DFT results

When an Ag dopant on a Pd site in Sc₄RhPd₂Ga (space group R3̄m) (1 of 8 replaced) is calculated with r2SCAN, the ΔE_sub is 1.25 eV. When an Al dopant on a Ge site in K₄Au₇Ge₂ (space group R3̄m) (1 of 4 replaced) is calculated with BLYP (remark: doubtful: it includes the strain energy of another functional's geometry), the ΔE_sub is -0.95 eV. When a Ta dopant on a Co site in L12 CoPt₃ (1 of 8 replaced) is calculated with r2SCAN (remark: doubtful), the ΔE_sub is -2.65 eV. When a Cd dopant on an In site (next to 1 In and 11 Pd) in Pd₁₃In₃ (space group Amm2) (1 of 6 replaced) is calculated with PBEsol, the ΔE_sub is 0.73 eV. We ran r2SCAN+SOC on N substituting for C in HfTa2AlC2 (space group P63/mmc) (1 in 16) (remark: doubtful: it includes the strain energy of another functional's geometry) and found that its ΔE_sub is -1.16 eV. When a Co dopant on an Al site in Sc₆Al₂CN (space group I4/mmm) (1 of 6 replaced) is calculated with PBEsol, the ΔE_sub is 2.62 eV. We ran LDA on Re substituting for Zn in stannite Cu2ZnGeS4 (space group I-42m) (1 in 5) (remark: doubtful: it includes the strain energy of another functional's geometry) and found that its ΔE_sub is 3.40 eV. We ran AM05 on a Cd dopant on a Mg site in Mg₃Pd₂Ag₃ (space group P6̄2m) (1 of 9 replaced) (remark: doubtful: it includes the strain energy of another functional's geometry) and found that its ΔE_sub is 0.43 eV. When a Te dopant on a P site (next to 3 Al and 1 In) in In₅AlP₂As₄ (space group P3m1) (1 of 8 replaced) is calculated with OFR2 (remark: doubtful: it includes the strain energy of another functional's geometry), the ΔE_sub is 0.37 eV. We ran LDA on a Bi dopant on an Al site in CsCl-type IrAl (1 of 16 replaced) (remark: doubtful: it includes the strain energy of another functional's geometry) and found that its ΔE_sub is 5.93 eV. When a Lu dopant on a Gd site in GdLa₃O (space group Cmmm) (1 of 6 replaced) is calculated with r2SCAN, the ΔE_sub is 0.01 eV. When a Ga dopant on a B site (site 1 of 2) in beta-SnB₄O₇ (1 of 16 replaced) is calculated with HSE06 (remark: doubtful: it includes the strain energy of another functional's geometry), the ΔE_sub is 2.60 eV. When a Ti dopant on an Y site (site 2 of 2) in CaY₂ZrO₆ (space group R3) (1 of 8 replaced) is calculated with HSE06 (remark: doubtful: it includes the strain energy of another functional's geometry), the ΔE_sub is 2.34 eV. We ran HSE06 on a P dopant on an O site (site 2 of 3) in clinopyroxene MgGeO₃ (space group C2/c) (1 of 24 replaced) and found that its ΔE_sub is 6.67 eV. When Cu substituting for Mn in MnFeSi2 (space group Fm-3m) (1 in 8) is calculated with SevenNet-l3i5 (machine-learned potential), the ΔE_sub is 1.40 eV. When a Ni dopant on an Ag site (next to 4 Ag and 8 Au) in Au₂Ag₃ (space group I4/mmm) (1 of 15 replaced) is calculated with HSE06 (remark: doubtful: it includes the strain energy of another functional's geometry), the ΔE_sub is 0.83 eV. When a C dopant on a Zn site in Zn₂SiO₄ phase II (1 of 8 replaced) is calculated with HSE06, the ΔE_sub is 7.14 eV. When a Zr dopant on a Ti site (site 2 of 2) in HfTi₄NbN₆ (space group P4/mmm) (1 of 16 replaced) is calculated with MS-PBEl (remark: doubtful: it includes the strain energy of another functional's geometry), the ΔE_sub is 0.15 eV. When a Fe dopant on a Rh site (4-fold site) in YRh₆Si₄ (space group P6̄m2) (1 of 18 replaced) is calculated with optB88-vdW (remark: doubtful: it includes the strain energy of another functional's geometry), the ΔE_sub is 1.32 eV. We ran rev-vdW-DF2 on Ba substituting for Sr (site 2 of 2) in Sr5Cu2O8 (space group I4/mmm) (1 in 15) (remark: doubtful: it includes the strain energy of another functional's geometry) and found that its ΔE_sub is 0.56 eV. We ran HSE06 on an As dopant on a Si site (next to 2 Co and 2 Ni) in Co₃NiSi₈ (space group P4/mmm) (1 of 32 replaced) and found that its ΔE_sub is 0.78 eV. When a Nb dopant on a Sn site in ilmenite-type CaSnO₃ (1 of 8 replaced) is calculated with PBEsol (remark: doubtful: the cell isn't fully relaxed), the ΔE_sub is -2.12 eV. When a N dopant on a C site in WC-type MoC (1 of 18 replaced) is calculated with PET-OMat-S (machine-learned potential), the ΔE_sub is -0.98 eV. When Sr substituting for Y in beta-Y2Si2O7 (space group C2/m) (1 in 6) is calculated with HSE06 (remark: doubtful: it includes the strain energy of another functional's geometry), the ΔE_sub is 5.18 eV. We ran r2SCAN+rVV10+SOC on Te substituting for P in Sr2Pd4PSb3 (space group P-4m2) (1 in 4) (remark: doubtful: it includes the strain energy of another functional's geometry) and found that its ΔE_sub is -0.38 eV. When a Co dopant on a Pt site in NbPtSi (space group Pnma) (1 of 8 replaced) is calculated with HSE06 (remark: doubtful: it includes the strain energy of another functional's geometry), the ΔE_sub is 1.02 eV. When a Ni dopant on a Fe site (next to 2 Fe and 10 Pt) in Fe₃Pt₅ (space group P2/m) (1 of 12 replaced) is calculated with PBEsol, the ΔE_sub is 0.34 eV. When a Bi dopant on a Zn site in ZnBF₅ (space group C2/c) (1 of 4 replaced) is calculated with r2SCAN+D4 (remark: doubtful: it includes the strain energy of another functional's geometry), the ΔE_sub is 2.23 eV. When a Sc dopant on a Co site in cubic Laves phase TiCo₂ (1 of 16 replaced) is calculated with r2SCAN, the ΔE_sub is 1.16 eV. We ran PBEsol on Ru substituting for Fe in FeAl2 (space group P4/mmm) (1 in 8) and found that its ΔE_sub is -0.42 eV. When Pb substituting for In in InGa3PAs3 (space group R3m) (1 in 4) is calculated with WC (remark: doubtful: it includes the strain energy of another functional's geometry), the ΔE_sub is 1.28 eV. We ran PBEsol on a Ni dopant on a Ti site in TiAl₂ (space group I4₁/amd) (1 of 8 replaced) and found that its ΔE_sub is 0.90 eV.